Computed values

1. trigonal KGaPH (P3m1, #156), As_P, 16.7% As-doped: r2SCAN+D3(BJ)-ATM theoretical maximum bandgap in the neighbourhood of the Fermi energy 2.177 eV, theoretical energy gap between occupied and unoccupied states 2.177 eV
2. rhombohedral LiSc2BiO6 (R3, #146): r2SCAN theoretical maximum bandgap in the neighbourhood of the Fermi energy 2.528 eV, theoretical energy gap between occupied and unoccupied states 2.528 eV
3. monoclinic sodium strontium orthoborate (P21/c, #14), v_Sr⁰, 48-atom host supercell: HSE06 theoretical maximum bandgap in the neighbourhood of the Fermi energy 5.111 eV, theoretical energy gap between occupied and unoccupied states 0.096 eV, net spin magnetic moment per cell 2 μB, maximum local spin moment 0.223 μB
4. tetragonal perovskite barium titanium oxide, S_O (next to 1 Ti), 16.7% S-doped: TASK (remark: doubtful: the cell's symmetry or starting geometry may have kept it from a lower structure) theoretical maximum bandgap in the neighbourhood of the Fermi energy 0.918 eV, theoretical energy gap between occupied and unoccupied states 0.918 eV [measured: undoped BaTiO3 (tetragonal, P4mm): band gap 3.2 eV]
5. trigonal Hf2Zr2S5Se3 (P3m1, #156): HSE06+D3(BJ) theoretical maximum bandgap in the neighbourhood of the Fermi energy 1.286 eV, theoretical energy gap between occupied and unoccupied states 1.286 eV
6. tetragonal HgZn5Te6 (P-4m2, #115): HSE06 theoretical maximum bandgap in the neighbourhood of the Fermi energy 1.645 eV, theoretical energy gap between occupied and unoccupied states 1.645 eV
7. tetragonal ordered Mg0.5Zn0.5O (I-42d, #122), v_Mg⁰, 32-atom simulation cell, +0.75% equibiaxial strain parallel to (001): DD-RSH-CAM (remark: doubtful) theoretical maximum bandgap in the neighbourhood of the Fermi energy 2.494 eV, theoretical energy gap between occupied and unoccupied states 2.494 eV [measured: Mg0.5Zn0.5O (alloy): band gap 4.5 eV (film)]
8. Mg2AgAlS4 (I-42m), Ca substituting for Mg, 1 in 16: HSE06 theoretical maximum bandgap in the neighbourhood of the Fermi energy 3.487 eV, theoretical energy gap between occupied and unoccupied states 3.487 eV
9. monoclinic YSc4In3N8 (Pm, #6), O_N (site 5 of 8), 1 of 16 replaced: HSE06 theoretical maximum bandgap in the neighbourhood of the Fermi energy 2.176 eV, theoretical energy gap between occupied and unoccupied states 0.000 eV
10. monoclinic Mg3CdSn2O8 (C2/m, #12), Nb_Sn, 1 of 4 replaced: HSE06 theoretical maximum bandgap in the neighbourhood of the Fermi energy 2.026 eV, theoretical energy gap between occupied and unoccupied states 0.980 eV, net spin magnetic moment per cell 1 μB
11. rhombohedral Ba2AgO6I (R-3, #148), v_Ba⁰, 40-atom host supercell: HSE06 (remark: doubtful: the moment doesn't fit the electron count, so bands are partly filled on this k-mesh) theoretical maximum bandgap in the neighbourhood of the Fermi energy 1.567 eV, theoretical energy gap between occupied and unoccupied states 0.000 eV, net spin magnetic moment per cell 0.750 μB, maximum local spin moment 0.201 μB
12. orthorhombic SrScAgSeTe2 (Cmcm, #63), O_i⁰, 36-atom host supercell: HISS theoretical maximum bandgap in the neighbourhood of the Fermi energy 1.984 eV, theoretical energy gap between occupied and unoccupied states 1.984 eV
13. α-PbBiVO5, Bi_V⁰, 32-atom host supercell: PBEsol (remark: doubtful: this method may have relaxed the cell to another structure than the given one) theoretical maximum bandgap in the neighbourhood of the Fermi energy 1.325 eV, theoretical energy gap between occupied and unoccupied states 1.325 eV
14. monoclinic ZnBF5 (C2/c, #15): RS-DDH theoretical maximum bandgap in the neighbourhood of the Fermi energy 11.56 eV, theoretical energy gap between occupied and unoccupied states 11.56 eV
15. zinc-blende boron monoarsenide, Cl_As, 1 of 27 replaced: HSE06 theoretical maximum bandgap in the neighbourhood of the Fermi energy 0.739 eV, theoretical energy gap between occupied and unoccupied states 0.099 eV [measured: undoped BAs (zincblende, F-43m): band gap 1.82 eV]
16. SnGe7Si4 (Pm): HSE06 theoretical maximum bandgap in the neighbourhood of the Fermi energy 0.666 eV, theoretical energy gap between occupied and unoccupied states 0.666 eV
17. Sc4AlN5 (I4/m), neutral N vacancy (next to 1 Al and 5 Sc), 30-atom cell: HSE06 theoretical maximum bandgap in the neighbourhood of the Fermi energy 0.513 eV, theoretical energy gap between occupied and unoccupied states 0.000 eV
18. Sn2TeSe6, atomically thin sheet: LDA theoretical maximum bandgap in the neighbourhood of the Fermi energy 0.555 eV, theoretical energy gap between occupied and unoccupied states 0.555 eV
19. monoclinic In6Si6PTe17 (Cm, #8): PBEsol+D3(BJ) theoretical maximum bandgap in the neighbourhood of the Fermi energy 0.363 eV, theoretical energy gap between occupied and unoccupied states 0.000 eV
20. tetragonal strontium metatantalate (P4/mmm, #123), Nb_Ta, 1 of 8 replaced: HSE06 theoretical maximum bandgap in the neighbourhood of the Fermi energy 3.409 eV, theoretical energy gap between occupied and unoccupied states 3.409 eV [measured: undoped SrTa2O6 (phase not stated): band gap 4.4 eV (powder)]
21. monoclinic In2GaAl3Sb6 (P2, #3), Mg_In, 1 of 4 replaced: PBEsol theoretical maximum bandgap in the neighbourhood of the Fermi energy 0.493 eV, theoretical energy gap between occupied and unoccupied states 0.000 eV
22. orthorhombic Sc2S2BrI (Pmm2, #25): r2SCAN+D3(BJ) theoretical maximum bandgap in the neighbourhood of the Fermi energy 2.045 eV, theoretical energy gap between occupied and unoccupied states 2.045 eV
23. monoclinic In2AlP2As (Cm, #8): HSE12s theoretical maximum bandgap in the neighbourhood of the Fermi energy 1.836 eV, theoretical energy gap between occupied and unoccupied states 1.836 eV
24. In4P2AsSb (Cm), Si substituting for P (site 3 of 4), 1 in 8: HSE06 theoretical maximum bandgap in the neighbourhood of the Fermi energy 0.448 eV, theoretical energy gap between occupied and unoccupied states 0.000 eV